Simulation summary

We ran rev-vdW-DF2 on the band of the Si-O stretch of OH bonded to Si (2 modes per cell) at the reacting site before the step O-H* + SiMe3(NMe2) → O-SiMe3* + HNMe2 on β-phase Si3N4 (0001) surface with areal densities of 6.0 OH/nm² and 6.0 NH/nm² (supercell cross-section 1.5 nm²) (remark: such values missed their lab check in r2SCAN+rVV10) and found that its intensity-weighted centroid of the harmonic frequencies is 891 1/cm.
When C on O's site next to Mg on Zr's site in monoclinic ZrO2 (P21/c) (charge 0, spin 1, on the O site with 3 Zr at a mean 2.09 Å, about C1 symmetry, nucleus: C with 1 O at 1.32 Å, 3 Zr at 2.36 to 2.71 Å and 1 Mg at 2.40 Å, part of the defect and with the most spin) is calculated with r2SCAN on HSE06 geometries, the local spin population from Voronoi analysis is 1.184 electrons.
When the gas-phase oxygen transfer Rh(acac)(cod) + N2O → RhO(acac)(cod) + N2 (acac: acetylacetonate, cod: 1,5-cyclooctadiene) is calculated with PBE0-D3(BJ)//ωB97X-D3(BJ) (remark: the same calculation in ωB97M-V missed its lab check on transition metals' reaction enthalpies), the ΔH of reaction at 298 K is 56.6 kJ mol⁻¹.
We ran harmonic transition-state theory on RPBE//rev-vdW-DF2 on the reaction [CH3][N]1[SiH2]2[N]([CH3])[C]12[CH3]* → [CH3][N]1[SiH]2[N]([CH3])[C]12[CH3]* + H* on Ni/Si-terminated NiSi(010) (axes b < a < c) (remark: a pose with a barely broken bond is lower) and found that its log10 of the reverse rate constant in s⁻¹ at 300 °C, per site at unit coverages is 8.0.
We ran ωB97X-D3(BJ) (ωB97X-V for some structures) on the ligand redistribution W(CH3)6(g) + AlH3(g) → WH(CH3)5(g) + AlH2(CH3)(g) and found that its entropy of the singlet transition state for step 1 of 2 relative to the separated reactants at 298 K and 1 bar is -148.5 J/(mol K) and its zero-point energy contribution to the transition-state enthalpy relative to the separated reactants (singlet pathway, step 1 of 2) is 5.3 kJ mol⁻¹.
We ran rev-vdW-DF2 on adsorbed atomic I on Co/Si-terminated, (100)-oriented CoSi predosed with Si to a coverage of 13.7 × 10¹⁴ adatoms/cm² (cell cross-section 1.17 nm^2) and found that its sum of net atomic Bader charges over the adsorbate is -0.46 e, its work function shift upon adsorption is 0.31 eV and its maximum harmonic vibrational wavenumber of the adsorbate is 137 1/cm.
We ran optB86b-vdW on r2SCAN geometries on Os on Ta's site in Ta2C (P-3m1) (remark: not checked against measurements) and found that its solution energy of Os relative to bulk Os and bulk Ta is 1.74 eV.
When a nearest-neighbor Vac_C–H_i pair in cubic diamond (carbon) (spin state with total moment 0 μB for defect charge +1 and 1 μB for defect charge 0) is calculated with HSE06 hybrid DFT (remark: may be a broken-symmetry spin state; such values missed their lab check), the emission FWHM at 0 K for electron capture in charge state +1 is 0.26 eV and the emission linewidth at 0 K for hole capture by the 0 charge state is 0.24 eV.
When the reaction GaMe3 → GaMe2* + Me* (dissociative adsorption) on W(110) clean surface (periodic surface cell, 1.13 nm²) is calculated with r2SCAN+rVV10 (remark: not checked against measurements), the binding energy before reaction (negative if bound) is -2.04 eV, the E_rxn (product vs. separated reactants) is -3.05 eV and the ΔE_rxn from the separated reactants to the product, at the most favourable site found is -3.15 eV.
When perovskite BaZrO3 with 2 In for Zr and 1 O vacancy in 8 formula units (lowest arrangement found, stress-free, space group Pmm2, pseudocubic axes a ≤ b ≤ c) is calculated with r2SCAN+rVV10 (remark: not checked against measurements; the cell is polar, so this may be a frozen ferroelectric's response; its symmetry isn't settled; includes local shifts around the defects), the ionic polarization calculated from formal charges is 1.0 μC/cm².
When a Ga atom (bonded to 4 O; 3.66 Å from the defect) at an O vacancy (charge 0; the missing O was bonded to 2 In and 2 Ga; nearest metals In at 2.0 Å, Ga at 2.0 Å, Ga at 2.4 Å, In at 2.9 Å and In at 3.4 Å) in amorphous In-Ga oxide (In:Ga = 1:1) is calculated with r2SCAN meta-GGA (remark: not checked against measurements; a learned potential made the glass; with the core hole its sign may differ), the initial-state ΔBE(Ga 1s) vs. the Ga mean in the defect-free film is -0.25 eV and the defect-induced initial-state shift in the Ga 1s binding energy of the same atom is 0.06 eV.
We ran r2SCAN meta-GGA on interstitial Ir in a bond-switching model of normal-density amorphous SiO2 (charge state +1, EF at midgap, averaged over the lowest-energy site of each cell) (remark: not checked against measurements; the glass is a bond-switching model) and found that its E_sol (ref. bulk Ir) is 5.56 eV and its dissolution energy with respect to a free Ir atom is -1.54 eV.